Calculated properties

We ran DFT (LDA) on Cs₅CuSb₂ (R3̄m, No. 166) and found that its hole mass (harmonic mean over directions) is 0.913 m_e.
We ran DFT (r2SCAN) on Sr4SeS2Te (Pmmm) and found that its hole mass (harmonic mean over directions) is 0.475 m_e.
When Cs₄Ag₂CuAuTe₄ (Imm2, No. 44) is calculated with hybrid DFT (HSE06), the hole mass (harmonic mean over directions) is 0.180 m_e and the energy of mixing from Cs2AgAuTe2 and Cs2AgCuTe2 in the P-6m2 structure is -3.072 meV/atom.
When CsKNaAu3Bi2 (R3m) is calculated with DFT (r2SCAN), the hole mass (harmonic mean over directions) is 0.250 m_e, the highest zone-centre vibration of the computed cell is 160.1 cm⁻¹ and the energy of mixing from CsNa2Au3Bi2 and CsK2Au3Bi2 in the R-3m structure is 11.52 meV/atom.